ordered Hf0.8Ti0.2Se2 [C2/m], nanosheet, N = 2 layers | PBE+D3(BJ) | electron affinity 5.28 eV
InAlS3 [R3c], (11-20)-oriented surface, 6.4 Å thick film | PBEsol | electron affinity 4.98 eV
GaS, nanosheet | vdW-DF2 | electron affinity 4.09 eV
GeSiN2O [P21], (001)-oriented surface, 9.6 Å thick film | HSE06@PBE | electron affinity 3.30 eV
HfSSe, sheet | PBEsol | electron affinity 5.03 eV
monoclinic ZrO2 [P21/c], (001) surface, 8.0 Å film | HSE06@PBE | electron affinity 2.53 eV [lab value: ZrO2 (phase not stated): electron affinity = 2.4 eV]
In2GaPAs2 [Cm], (010)-oriented surface, 8.3 Å thick film | RPBE | electron affinity 3.72 eV
MgO, (10-10)-oriented slab, thickness ≈ 14 Å | PBEsol | electron affinity 2.59 eV
ordered WSe1.5Te0.5 [Pmc21], nanosheet, N = 2 layers | HSE06@PBE (remark: doubtful) | electron affinity 3.82 eV
HfTiO4 [P21/m], (010) surface, 5.8 Å film | PBEsol | electron affinity 3.42 eV
TlInS2-II, (11-20)-oriented surface, 7.7 Å thick film | PBE | electron affinity 4.43 eV
GeBi2Te4 [R-3m], nanosheet, 1-layer slab | LAK | electron affinity 4.02 eV
SnSb2Te4 [R-3m], sheet, 2 layers | r2SCAN+rVV10 | electron affinity 4.28 eV
BiSbSeTe2 [R3m], sheet, 3 layers | PBE+D3(BJ) (remark: doubtful) | electron affinity 4.12 eV
Li3PS2Se2 [P-421m], (100)-oriented surface, 15.4 Å thick film | WC | electron affinity 4.12 eV
ordered Mg0.5Zn0.5Se [R-3m], (10-10)-oriented surface, 4.4 Å thick film | r²SCAN | electron affinity 4.27 eV